Computed values

When LiZnGaAs2 (space group Fdd2, orthorhombic) is calculated with r²SCAN, the net magnetization is 0.00 μB per atom. We ran r²SCANh on TiTaO3N (space group P2_1, monoclinic) and found that its εs is 25.7. When K4Ba3Bi7O21 (space group R-3m, rhombohedral) is calculated with r²SCAN+rVV10, for the best-conducting or the mean polarisation, the lowest plasmon energy (best-conducting or mean polarization) is 1.62 eV. We ran r²SCAN on Y5CN4 (space group I4/mmm) and found that its transport spin polarisation Pt (negative for minority spin) is 0.00 %, its lowest plasma frequency ωp along any direction is 1.87 eV, its ħω_p (largest principal component) is 2.85 eV, its ρλ product is 30.4 10⁻¹⁶ Ω m², its ρλ along the best axis is 25.7 10⁻¹⁶ Ω m² and its resistivity times electron mean free path along the axis where the product is largest is 47.7 10⁻¹⁶ Ω m².